Computed values

According to DFT-HSE06, BaNiO3 (space group P63mc) has a calculated widest DOS gap near the Fermi level EF of 3.110 eV and a calculated highest occupied to lowest unoccupied eigenvalue gap of 3.110 eV.
At the DFT-r2SCAN level, a (110)-oriented Sc3Zr surface (space group P4/mmm) (film thickness 11.3 Å) shows a mean nearest-neighbour (NN) spacing of 3.091 Å, an extent of the slab's atomic coordinates along the surface normal of 8.990 Å and a minimum interatomic distance of 2.992 Å.
At the PBEsol+DMFT level, substitutional titanium on the bismuth site (TiBi) in Bi2FeO6 (space group P42/mnm) (on 1 of 8 sublattice sites) shows a maximum PM-phase persistent d-shell moment of 4.674 μB and a maximum equal-time d-shell moment of 4.708 μB.
According to vdW-DF-C09, a (10-10)-oriented Au3Co2Hf3 surface (space group P-62m) (film thickness 18.0 Å) has a work function Φ of 3.67 eV.
At the N12 level, Ir substituting for Pt in PtAgO2 (space group C2/m) (1 in 6) (remark: doubtful: the moment doesn't fit the electron count, so bands are partly filled on this k-mesh) shows a calculated highest occupied to lowest unoccupied eigenvalue gap of 0.000 eV.
According to DFT-HSE06, substitutional carbon on the nitrogen site (CN) (site 3 of 3) in BrN3Pb (space group Pnma) (on 1 of 24 sublattice sites) (remark: doubtful: it includes the strain energy of another functional's geometry) has a ΔE_sub of 2.43 eV.
At the HISS level, ordered Sn0.125Ge0.125Si0.75 (space group Amm2) shows a calculated widest DOS gap near the Fermi level EF of 0.870 eV and a calculated highest occupied to lowest unoccupied eigenvalue gap of 0.870 eV.
According to DFT-r2SCAN, Na2CuAs (space group Cmcm) has a G_Hill of 20.85 GPa, a VRH-averaged elastic modulus E of 51.99 GPa, a ν_VRH of 0.247, a longitudinal wave speed cL in a polycrystal of 4.106 km/s, a shear sound speed (polycrystalline) of 2.380 km/s and a Debye temperature ΘD from the average sound velocity of 285.9 K.